DFT results

formula; case; theory; result
surface obtained by adding 13.1 O atoms per nm² to bare Ru(10-10); recoil ejection of RuO from the surface, RuO with its shared ligands kicked outward normal to the surface, its Ru bonded to 8 surface Ru and 2 surface O atoms, its O atoms making 2 bonds to surface Ru, Ru 1.59 Å under the uppermost atom, 0.92 nm², 0 K, one run at 10.74 eV recoil; r²SCAN molecular dynamics; largest displacement in the slab (as the RuO comes clear) 0.68 Å
initially bare Mo(110), then modified (added S: 7.2 per nm²); recoil ejection of MoS from the surface, kick along the outward normal to the group MoS as a whole with ligands that it shared with its neighbours, which has 10 Mo-Mo, 1 Mo-S and 3 S-Mo bonds to the surface and whose Mo lies 1.72 Å below the highest atom, 0.84 nm² cell at 0 K, one trajectory after a recoil of 11.58 eV; r²SCAN molecular dynamics; largest displacement in the slab (as the MoS comes clear) 0.61 Å